Calculated properties

Formula; Theory; Remark; Result
amorphous Zr51Al37La12 oxide; r2SCAN+rVV10; "a learned potential made the glass; this method failed its lab check; its conductivities tend to be low"; k_AF (T = 600 K) 1.16 W m-1 K-1
a-SiBC₃.₅₅₆ (2.051 g/cc); r2SCAN+rVV10; "a learned potential made the glass; this method failed its lab check; its conductivities tend to be low"; "k_AF (T = 100 K) 0.401 W m-1 K-1; k_AF (T = 150 K) 0.645 W m-1 K-1; k_AF (T = 200 K) 0.841 W m-1 K-1; k_AF (T = 250 K) 0.993 W m-1 K-1; k_AF (T = 400 K) 1.27 W m-1 K-1; k_AF (T = 500 K) 1.36 W m-1 K-1"
amorphous tantalum lanthanum oxide (Ta₀.₈₉La₀.₁₁O₂.₃₉); r2SCAN+rVV10; "a learned potential made the glass; this method failed its lab check; its conductivities tend to be low"; k_AF (T = 600 K) 0.751 W m-1 K-1
amorphous Zn40Sn39Mg21 oxide; r2SCAN+rVV10; "a learned potential made the glass; this method failed its lab check; its conductivities tend to be low"; k_AF (T = 600 K) 0.944 W m-1 K-1
amorphous tantalum silicon oxide (Ta₀.₉₅Si₀.₀₅O₂.₄₇₅); r2SCAN+rVV10; "a learned potential made the glass; this method failed its lab check; its conductivities tend to be low"; k_AF (T = 600 K) 0.750 W m-1 K-1
a-Se-Ge-Si-P (16 at.% Ge, 11 at.% Si and 6 at.% P, balance Se); r2SCAN+rVV10; "a learned potential made the glass; this method failed its lab check; its conductivities tend to be low"; "k_AF (T = 100 K) 0.115 W m-1 K-1; k_AF (T = 150 K) 0.122 W m-1 K-1; k_AF (T = 200 K) 0.126 W m-1 K-1; k_AF (T = 250 K) 0.128 W m-1 K-1; k_AF (T = 400 K) 0.131 W m-1 K-1; k_AF (T = 500 K) 0.131 W m-1 K-1"
a-SiC₁.₇₀₃ (2.143 g/cc); r2SCAN+rVV10; "a learned potential made the glass; this method failed its lab check; its conductivities tend to be low"; k_AF (T = 600 K) 1.07 W m-1 K-1
a-Te-Ge-Sb-Se (23 at.% Ge, 18 at.% Sb and 11 at.% Se, balance Te); r2SCAN+rVV10; "a learned potential made the glass; this method failed its lab check; its conductivities tend to be low"; "k_AF (T = 100 K) 0.136 W m-1 K-1; k_AF (T = 150 K) 0.141 W m-1 K-1; k_AF (T = 200 K) 0.144 W m-1 K-1; k_AF (T = 250 K) 0.145 W m-1 K-1; k_AF (T = 400 K) 0.146 W m-1 K-1; k_AF (T = 500 K) 0.146 W m-1 K-1"
amorphous tantalum hafnium scandium oxide (Ta₀.₈Hf₀.₁₃Sc₀.₀₇O₂.₃₆₅); r2SCAN+rVV10; "a learned potential made the glass; this method failed its lab check; its conductivities tend to be low"; "k_AF (T = 100 K) 0.360 W m-1 K-1; k_AF (T = 150 K) 0.483 W m-1 K-1; k_AF (T = 200 K) 0.573 W m-1 K-1; k_AF (T = 250 K) 0.639 W m-1 K-1; k_AF (T = 400 K) 0.753 W m-1 K-1; k_AF (T = 500 K) 0.791 W m-1 K-1"
amorphous titanium hafnium lanthanum oxide (Hf/(Ti+Hf+La) = 0.3, La/(Ti+Hf+La) = 0.2); r2SCAN+rVV10; "a learned potential made the glass; this method failed its lab check; its conductivities tend to be low"; "k_AF (T = 100 K) 0.399 W m-1 K-1; k_AF (T = 150 K) 0.573 W m-1 K-1; k_AF (T = 200 K) 0.704 W m-1 K-1; k_AF (T = 250 K) 0.800 W m-1 K-1; k_AF (T = 400 K) 0.955 W m-1 K-1; k_AF (T = 500 K) 1.00 W m-1 K-1"
a-HfScON (22.4 at.% Hf, 19 at.% Sc, 29.3 at.% O and 29.3 at.% N); r2SCAN+rVV10; "a learned potential made the glass; this method failed its lab check; its conductivities tend to be low"; k_AF (T = 600 K) 0.981 W m-1 K-1
a-IGTO (In:Ga:Sn = 47:30:23); r2SCAN+rVV10; "a learned potential made the glass; this method failed its lab check; its conductivities tend to be low"; "k_AF (T = 100 K) 0.448 W m-1 K-1; k_AF (T = 150 K) 0.592 W m-1 K-1; k_AF (T = 200 K) 0.691 W m-1 K-1; k_AF (T = 250 K) 0.760 W m-1 K-1; k_AF (T = 400 K) 0.866 W m-1 K-1; k_AF (T = 500 K) 0.898 W m-1 K-1"
amorphous Sb27Ge17Te50Se6; r2SCAN+rVV10; "a learned potential made the glass; this method failed its lab check; its conductivities tend to be low"; k_AF (T = 600 K) 0.147 W m-1 K-1
a-Te-S-Si (32 at.% S and 11 at.% Si, balance Te); r2SCAN+rVV10; "a learned potential made the glass; the alloy has partly unmixed; this method failed its lab check; its conductivities tend to be low"; k_AF (T = 600 K) 0.146 W m-1 K-1
amorphous aluminum titanium zirconium lanthanum oxide (Ti/(Al+Ti+Zr+La) = 0.27, Zr/(Al+Ti+Zr+La) = 0.25, La/(Al+Ti+Zr+La) = 0.19); r2SCAN+rVV10; "a learned potential made the glass; this method failed its lab check; its conductivities tend to be low"; k_AF (T = 600 K) 1.13 W m-1 K-1
a-Y-Al-O (cation ratio Y:Al = 81:19); r2SCAN+rVV10; "a learned potential made the glass; this method failed its lab check; its conductivities tend to be low"; "k_AF (T = 100 K) 0.478 W m-1 K-1; k_AF (T = 150 K) 0.655 W m-1 K-1; k_AF (T = 200 K) 0.773 W m-1 K-1; k_AF (T = 250 K) 0.851 W m-1 K-1; k_AF (T = 400 K) 0.966 W m-1 K-1; k_AF (T = 500 K) 1.00 W m-1 K-1"